r2SCAN run on a-InGaZnO4 cooled at a rate of 270 × 10¹² K/s, O atom (neighbours Zn at 1.98 Å (which has 4 O), Zn at 1.98 Å (5 O), In at 2.08 Å (4 O), Zn at 2.19 Å (4 O); 3.14 Å from the defect) at an O vacancy holding one H (charge -1; as H on metal; the missing O was bonded to 2 In and 1 Ga; nearest metals Ga at 1.6 Å, In at 2.1 Å, In at 2.7 Å, Ga at 3.5 Å and Ga at 3.6 Å) (remark: such values missed their lab check; a learned potential made the glass; it may ionize in a larger cell; metals trap two of the electrons, and in HSE06 such forms are almost never as stable as charge +1) finished: ¹⁷O QCC (C_Q) = -3.15 MHz, ηQ = 0.61